formula	case	method	remark	result
clean W(110)	reaction Hf(MeCp)2Me2 → C14H19Hf* + H* (by C-H scission; Hf(MeCp)2Me2 = dimethylbis(methylcyclopentadienyl)hafnium) at a full inhibitor layer of acetic acid (bound by AcOH → C2H3O2* + ½ H2; 7.4 per nm²), less one molecule per cell,, supercell area 1.48 nm², p_gas = 10 Pa	transition-state theory on r2SCAN+rVV10	not checked against measurements; with estimated vibrations	log10 γ (γ = reaction probability per collision) at 250 °C -25.3
pristine (100) surface of TiN	reaction [C5H8N]* + Ru(tmm)(CO)3 → [C5H8N]Ru(tmm)(CO)2* + CO (Ru(tmm)(CO)3 = tricarbonyl(trimethylenemethane)ruthenium) at a full inhibitor layer of pentanenitrile (bound by BuCN → C5H8N* + ½ H2; 2.8 per nm²), supercell area 1.78 nm², p_gas = 10 Pa	transition-state theory on rev-vdW-DF2//r2SCAN+rVV10	not checked against measurements; its electronic state is in doubt; with estimated vibrations	Arrhenius activation energy for reaction from the adsorbed state (250 °C) 1.90 eV; log10(k/s⁻¹) from the adsorbed state at 250 °C -5.2